[scalar-relativistic PBE0] Hf–Ta pair (neutral atoms, isolated), lowest electronic state found, head-on collision, vs. center-of-mass energy (remark: not checked against measurements; lacks spin-orbit coupling, which matters here): apsis of the collision at 1 eV = 1.825 Å, apsis of the collision at 3 eV = 1.750 Å, apsis of the collision at 10 eV = 1.612 Å, apsis of the collision at 30 eV = 1.424 Å, apsis of the collision at 100 eV = 1.187 Å
[r²SCAN ΔSCF on r²SCAN+rVV10 geometries] amorphous SiO2 bearing 4.1 OH groups per square nanometer, C atom (in C4H12NSi; bonded to 3 H and N; one of 2 alike) of the adsorbed product of the step O-H* + SiMe2(NMe2)2 → O-SiMe2(NMe2)* + HNMe2, areal coverage of 0.69 per square nanometer (remark: its lab check passed, but had no case like this; one small patch, and a learned potential made the glass; the surface is metastable, as it has a lower form; the product may have lower forms): C 1s BE (vs. E_vac of the adsorbate-free surface, one-point calibration to experiment) = 291.25 eV
[RPBE//rev-vdW-DF2] SiCl3I adsorbate on CoSi2(111), Si-terminated (remark: the same calculation in rev-vdW-DF2 missed its lab check): E_ad (negative = bound) = 0.26 eV, formation energy referenced to gas-phase HCl, SiH4, HI and H2 = -2.36 eV
[rev-vdW-DF2] CH3C(O)O adsorbed on Mo(321): d_min(O–Mo), adsorbate O to surface Mo = 2.08 Å, longest C-H bond length in the adsorbate = 1.10 Å, internal C-C bond length of the adsorbate = 1.50 Å, longest C-O bond length in the adsorbate = 1.28 Å